DFT results

1. orthorhombic Cr2B3(010) surface (space group Cmcm), Cr-terminated, with B beneath: r2SCAN meta-GGA perpendicular relaxation of the outermost chromium atoms away from the slab's central plane -0.13 angstrom
2. YMnSi (space group P4/nmm), (103) surface, ending in Si over Y (out of YMn), Mn (out of YMn) and Si: r2SCAN meta-GGA perpendicular relaxation of the outermost silicon atoms away from the slab's central plane -0.18 angstrom
3. Hf3IrCu2Al3 (space group P-62m), (10-10) surface, ending in Hf over Cu: r2SCAN meta-GGA perpendicular relaxation of the outermost hafnium atoms away from the slab's central plane -0.20 angstrom
4. CsNiCl3 (space group P63/mmc), (11-20) surface, ending in half a plane of CsNiCl over Cl: r2SCAN+U+rVV10 perpendicular relaxation of the outermost cesium atoms away from the slab's central plane -0.20 angstrom, perpendicular relaxation of the outermost chlorine atoms away from the slab's central plane 0.52 angstrom, perpendicular relaxation of the outermost nickel atoms away from the slab's central plane -0.48 angstrom
5. InGaAs2 (space group I-42d), (110) surface, ending in As over InGa: r2SCAN+rVV10 perpendicular relaxation of the outermost arsenic atoms away from the slab's central plane 0.24 angstrom
6. rhombohedral Hf6InN(10-11) surface (space group R-3), terminated by half a plane of In, with Hf beneath: r2SCAN meta-GGA perpendicular relaxation of the outermost indium atoms away from the slab's central plane -0.17 angstrom
7. orthorhombic Y2Ni2Sn(001) surface (space group Immm), Y-terminated, with Ni2Sn beneath: r2SCAN meta-GGA perpendicular relaxation of the outermost yttrium atoms away from the slab's central plane -0.18 angstrom
8. pyrite-type MgO2(110) surface, O-terminated, with Mg2O2 beneath: r2SCAN meta-GGA perpendicular relaxation of the outermost oxygen atoms away from the slab's central plane -0.28 angstrom